First-principles data

rev-vdW-DF2//r2SCAN+rVV10 run on amorphous SiO2 surface with 1.4 free OH/nm², etch step (*O)3Si(OH) + HF(g) → (*O)2SiF(OH) + *OH (HF breaking the Si-O back bond, with a neighbouring group of the surface as the proton's relay), surface Si with pre-reaction bonds to O of 1.62, 1.63, 1.65 and 1.66 Å, of which the 1.63 Å one breaks, lateral cell area 1.45 nm² (remark: not checked against measurements; one patch of a glass that a learned potential made; one site of one small amorphous model; the surface is metastable, as it has a lower form) finished: E_ads of the reactant (negative if bound) = -0.38 eV
ωB97M-V//r2SCAN+rVV10 run on hydroxylated β-Ga2O3(010) surface (5.8 terminal OH nm⁻², 5.8 bridging OH nm⁻²), reaction (O)2GaEt* + H2O → (O)2Ga(OH)* + C2H6 (co-reactant's ligand exchange; following O-H* + GaEt3 → O-GaEt2* + C2H6 and then O-H* + O-GaEt2* → (O)2GaEt* + C2H6; the grafted Ga is bonded to two O and two OH of the surface), in-plane supercell area 1.37 nm² (remark: not checked against measurements) finished: reactant adsorption energy (negative if bound) = -1.13 eV, energy of the separated products relative to the separated reactants = -0.44 eV, ΔE_rxn from the separated reactants to the separated products, at the most favourable site found = -0.82 eV, reaction energy ΔE, separated reactants → adsorbed products (before desorption) = -0.84 eV, desorption energy of the gas-phase product = 0.39 eV
rev-vdW-DF2//r2SCAN+rVV10 run on Si0.5Ge0.5(100)-(2×1) slab with every dimer atom bonded to a single Cl, etch step (*Ge)(*GeCl)(*Si)SiCl + Cl2(g) → (*Ge)(*GeCl)SiCl2 + *SiCl (Cl2 breaking the Si-Si back bond), 1.22 nm² slab cell (remark: not checked against measurements; one random arrangement of the alloy) finished: reactant adsorption energy before reaction (negative means binding) = -0.19 eV, reaction energy relative to the separated reactants = -1.70 eV
rev-vdW-DF2//r2SCAN+rVV10 run on clean Si(001)-2×1, reaction C2H2(g) → C2H2* (addition to dangling bonds; one C atom bonds to each site) at neighbouring atoms of two dimers in one row (bare Si and bare Si), 2.36 nm² cell (remark: not checked against measurements) finished: reactant adsorption energy (negative if bound) = -0.62 eV